Calculated properties

Compound & Space group & System & Theory & Remark & Result & expt. \\
\hline
Ni$_6$P$_4$Sc & #187 & - & DFT (PBEsol) & - & electronic density of states near the Fermi level (within about 0.4 eV) 0.521 states/eV per atom; G$_{Hill}$ 74.26 GPa; Young's modulus E in the Hill approximation 198.3 GPa; elastic tensor component C$_{11}$ 301.1 GPa; elastic tensor component C$_{12}$ 156.4 GPa; elastic tensor component C$_{13}$ 145.1 GPa & - \\
Mn$_{6}$Zn$_{2}$CN & Fm$\bar{3}$m & - & DFT-LDA & - & electronic density of states near the Fermi level (within about 0.4 eV) 1.124 states/eV per atom; spin polarisation near the Fermi level 0.65 %; largest local spin magnetic moment μ$_{spin}$ 1.146 μB & - \\
Ge$_4$MoTaTi$_6$ & #12 & - & DFT-LDA & - & electronic density of states near the Fermi level (within about 0.4 eV) 0.746 states/eV per atom & - \\
AuSn & #139 & - & OFR2 & - & electronic density of states near the Fermi level (within about 0.4 eV) 0.449 states/eV per atom & - \\
Ni$_5$Sn & #65 & - & PBEsol+SOC & - & electronic density of states near the Fermi level (within about 0.4 eV) 1.462 states/eV per atom & - \\
Sc4LiMg & P-1 & - & HSE06 hybrid DFT & doubtful: the cells may differ in a second way, such as a distortion that only some of them made, so their differences needn't come from the stated change & electronic density of states near the Fermi level (within about 0.4 eV) 0.852 states/eV per atom; maximum zone-centre phonon frequency ω$_{max}$ of the modelled cell 357.6 1/cm & - \\
Y2ScN2 & Cm & - & rMS-RPBEl & - & electronic density of states near the Fermi level (within about 0.4 eV) 0.357 states/eV per atom; alloy formation enthalpy from the P$\bar{3}$m1 parent compounds Sc$_3$N$_2$ and Y$_3$N$_2$ 48.28 meV atom⁻¹ & - \\
Mn$_2$NiPt$_9$ & #164 & +2.4% biaxial strain in the (0001) plane, other dimensions held & v2-sregTM & - & electronic density of states near the Fermi level (within about 0.4 eV) 0.943 states/eV per atom; spin polarisation near the Fermi level -7.09 %; largest local spin magnetic moment μ$_{spin}$ 3.828 μB & - \\
Al$_2$Co$_6$Hf$_3$In & #71 & - & vdW-DF & - & electronic density of states near the Fermi level (within about 0.4 eV) 0.539 states/eV per atom; spin polarisation near the Fermi level 34.98 %; largest local spin magnetic moment μ$_{spin}$ 0.582 μB & - \\
GeTiV & #129 & - & r2SCAN meta-GGA & - & electronic density of states near the Fermi level (within about 0.4 eV) 0.553 states/eV per atom & - \\
ordered ScAgAl$_{0.75}$In$_{0.25}$ & #44 & - & DFT-LDA & - & electronic density of states near the Fermi level (within about 0.4 eV) 0.699 states/eV per atom & - \\
PbSiSn$_2$ & #122 & - & r2SCAN meta-GGA & - & electronic density of states near the Fermi level (within about 0.4 eV) 0.082 states/eV per atom & - \\
L10 MnPt & - & +2.25% biaxial strain in the (110) plane & optB88-vdW & - & electronic density of states near the Fermi level (within about 0.4 eV) 0.586 states/eV per atom; largest local spin magnetic moment μ$_{spin}$ 3.581 μB; strain energy per atom 11.27 meV atom⁻¹; ⟨σ$_∥$⟩ (tension positive) 5.293 GPa & unstrained MnPt (P4/mmm): ordered moment = 4.3 μB (for Mn, neutron diffraction) \\
CaYIr2Rh2 & Imm2 & - & DFT (PBEsol) & - & electronic density of states near the Fermi level (within about 0.4 eV) 0.780 states/eV per atom; G$_{Hill}$ 72.77 GPa; Young's modulus E in the Hill approximation 192.4 GPa; maximum zone-centre phonon frequency ω$_{max}$ of the modelled cell 253.8 1/cm; alloy formation enthalpy from the F$\bar{4}$3m parent compounds CaYIr$_4$ and CaYRh$_4$ -9.615 meV atom⁻¹; polycrystalline Poisson's ratio ν (Hill average) 0.322 & - \\
Au$_3$Fe$_6$Ir$_2$Rh & #12 & - & HSE06 hybrid DFT & - & electronic density of states near the Fermi level (within about 0.4 eV) 0.261 states/eV per atom; spin polarisation near the Fermi level -41.35 %; largest local spin magnetic moment μ$_{spin}$ 3.557 μB; alloy formation enthalpy from the P4/mmm parent compounds Fe$_2$RhAu and Fe$_2$IrAu -29.36 meV atom⁻¹ & - \\
monoclinic In$_{2}$AlGaN$_{3}$Sb & Pm & - & SOGGA11 & - & electronic density of states near the Fermi level (within about 0.4 eV) 0.164 states/eV per atom; alloy formation enthalpy from the Pm parent compounds In$_2$Ga$_2$N$_3$Sb and In$_2$Al$_2$N$_3$Sb 11.90 meV atom⁻¹ & - \\